Computed values

Within r2SCAN+rVV10, CuTa2F12 (No. 2) is found to have a B/G ratio of 1.59, a longitudinal acoustic velocity of 2.89 km/s, a speed of sound (transverse waves) of 1.69 km/s, a Debye-averaged speed of sound of 1.88 km/s, a Debye temperature θD of 237 K and a minimum lattice thermal conductivity κ_min of 0.63 W/(m K).

Within r2SCAN+U, FePtSnO6 (No. 102) is found to have a B/G ratio of 2.55, a longitudinal acoustic velocity of 6.56 km/s, a speed of sound (transverse waves) of 3.33 km/s, a Debye-averaged speed of sound of 3.73 km/s, a Debye temperature θD of 496 K and a minimum lattice thermal conductivity κ_min of 1.5 W/(m K).

Within r²SCAN, CaP7 (No. 14) is found to have a B/G ratio of 1.61, a longitudinal acoustic velocity of 5.66 km/s, a speed of sound (transverse waves) of 3.30 km/s, a Debye-averaged speed of sound of 3.66 km/s, a Debye temperature θD of 398 K and a minimum lattice thermal conductivity κ_min of 0.91 W/(m K).

Ca3RhGa3Ge2 (No. 189) was studied in r²SCAN (remark: metallic, and in good metals electrons carry most of the heat), where its B/G ratio equals 1.71, its longitudinal acoustic velocity equals 4.84 km/s, its speed of sound (transverse waves) equals 2.78 km/s, its Debye-averaged speed of sound equals 3.08 km/s, its Debye temperature θD equals 338 K and its minimum lattice thermal conductivity κ_min equals 0.78 W/(m K).

Within r²SCAN, CdCrO4 (No. 63) is found to have a B/G ratio of 2.19, a longitudinal acoustic velocity of 4.63 km/s, a speed of sound (transverse waves) of 2.47 km/s, a Debye-averaged speed of sound of 2.75 km/s, a Debye temperature θD of 338 K and a minimum lattice thermal conductivity κ_min of 0.90 W/(m K).

Within r²SCAN, Sc2CoCu (No. 123) (remark: metallic, and in good metals electrons carry most of the heat) is found to have a B/G ratio of 1.84, a longitudinal acoustic velocity of 5.49 km/s, a speed of sound (transverse waves) of 3.08 km/s, a Debye-averaged speed of sound of 3.43 km/s, a Debye temperature θD of 402 K and a minimum lattice thermal conductivity κ_min of 1.0 W/(m K).

SrNi2Al3 (No. 63) was studied in r²SCAN (remark: metallic, and in good metals electrons carry most of the heat), where its B/G ratio equals 1.73, its longitudinal acoustic velocity equals 5.93 km/s, its speed of sound (transverse waves) equals 3.39 km/s, its Debye-averaged speed of sound equals 3.76 km/s, its Debye temperature θD equals 434 K and its minimum lattice thermal conductivity κ_min equals 1.1 W/(m K).

Within r²SCAN, AgBC4N4 (No. 215) is found to have a B/G ratio of 11.8, a longitudinal acoustic velocity of 4.56 km/s, a speed of sound (transverse waves) of 1.26 km/s, a Debye-averaged speed of sound of 1.43 km/s, a Debye temperature θD of 160 K and a minimum lattice thermal conductivity κ_min of 0.55 W/(m K).